Formula	Symmetry	Case	Method	Remark	Result
orthorhombic Pd3 V13	Amm2, orthorhombic	-	vdW-DF3-opt1	-	DOS near EF (about ±0.4 eV) 1.054 states/eV per atom
(11-20) rhombohedral Co3 Fe1 Ni4 surface	R3m, rhombohedral	6.1 Å film	PBEsol	-	specific surface energy 2.76 J/m^2
ScPt12Sn3	P4/mmm	neutral Sn vacancy (site 2 of 2), 32-atom cell	r2SCAN	-	DOS near EF (about ±0.4 eV) 0.568 states/eV per atom
orthorhombic Ag1 B1 Hg2 S4	Pmn2_1, orthorhombic	Au dopant on a Hg site (Au_Hg), 1 in 8	r2SCAN+D4	-	energy of substitution 0.95 eV
cubic B1 Mg1 Rh3	Pm-3m, cubic	-	LAK	-	DOS near EF (about ±0.4 eV) 0.761 states/eV per atom
Cd5Se2Te3	Imm2	(100) surface, 9.0 Å film	r2SCAN+D4	-	VBM depth below vacuum 5.70 eV
Mg3Pd	P63/mmc	(11-20) surface, 9.2 Å film	r2SCAN+SOC	-	vacuum work function 3.87 eV
SrRh6SbAs3	P-6m2	neutral As-on-Rh antisite (4-fold site), 33-atom cell, from the pure elements	MS-B86bl	doubtful: it includes the strain energy of another functional's geometry	E_form 2.31 eV
rhombohedral As1 Cs4 Mg1 P1	R3m, rhombohedral	-	GW (G0W0@r2SCAN)	-	theoretical band gap Eg 1.38 eV
rhombohedral P2 Sb1 Sn4	R-3m, rhombohedral	-	r2SCAN	-	unit cell dimension a 4.108 Å; lattice constant c 36.38 Å
Au2In3Sb	P-4m2	Cu substituting for Au, 1 in 8	PBEsol	-	energy of substitution 0.55 eV
orthorhombic Sr5 Zn6	Cmmm, orthorhombic	neutral Zn monovacancy (V_Zn) (site 3 of 3), 33-atom cell, Sr-rich	PBEsol	-	E_form 0.44 eV
(101) tetragonal Mg1 Rh3 V2 surface	P4/mmm, tetragonal	10.9 Å film	r2SCAN	-	avg. NN distance rNN 2.484 Å; slab thickness between the outermost nuclei 9.773 Å; smallest interatomic separation 2.338 Å
triclinic Ca2 In4 N1 O7	P1, triclinic	middle pair	HSE06	doubtful	theoretical width of the largest electronic gap close to EF 0.924 eV
(100) monoclinic Cl2 H3 Rb5 surface	C2/m, monoclinic	6.2 Å film	HSE06	-	theoretical band gap Eg 2.97 eV
(110) tetragonal Ag1 Cu4 surface	P4/mmm, tetragonal	7.6 Å film	LDA	-	vacuum work function 4.90 eV